Calculated properties

formula & functional & remark & formation energy [eV/atom] \\
\hline
amorphous As–Te–Se (40 at.% As, 49.2 at.% Te and 10.8 at.% Se) & r2SCAN+D3 & a learned potential made the glass & 0.0867 \\
amorphous Sb21As6Se40.9Te32.1 & r2SCAN+D3 & a learned potential made the glass & -0.0418 \\
amorphous Si-Al-Y-O-N (cation ratio Si:Al:Y = 65:29:6, N/(N+O) = 0.4) & r2SCAN & a learned potential made the glass & -2.193 \\
amorphous AlLaTaSiO$_{x}$ (Al:La:Ta:Si = 50:23:22:5) & r2SCAN & a learned potential made the glass & -3.237 \\